According to HSE06, the Ge_Sb defect in CsKAgSb (#11) (1/8 substitution) has a lattice constant a of 6.557 Å, a b of 6.499 Å, a lattice constant c of 7.520 Å, an average distance from the dopant site to its 2 nearest neighbors of 2.570 Å and a lattice volume change on a per-atom basis of -0.712 %.